compound & system & functional & remark & result \\
\hline
amorphous GeSe2 & reaction Ge-Se + H2O → Ge-OH + H-Se of one molecule with one Ge-Se bond, at one 2.39 Å bond picked as typical, with the attacked Ge bonded to 4 Se, and the leaving Se to 2 Ge at an angle of 78° to the bond, with the molecule beside it, before it reacts & r2SCAN+rVV10 & a learned potential made the glass & distance from the attacked Ge to the leaving Se 2.38 Å; distance from the attacked Ge to the molecule's O 5.79 Å; distance from the molecule's O to the transferred H 0.97 Å; distance from the leaving Se to the transferred H 5.97 Å \\
vitreous GeSe & reaction Ge-Se + H2 → Ge-H + H-Se of one molecule with one Ge-Se bond, at one 2.4 Å bond picked as typical, with the attacked Ge bonded to 2 Se and 2 Ge, and the leaving Se to 2 Ge at an angle of 96° to the bond, in the product & r2SCAN+rVV10 & a learned potential made the glass & distance from the attacked Ge to the leaving Se 3.83 Å; distance from the attacked Ge to the molecule's attacking H 1.54 Å; distance from the molecule's attacking H to the transferred H 3.86 Å; distance from the leaving Se to the transferred H 1.52 Å \\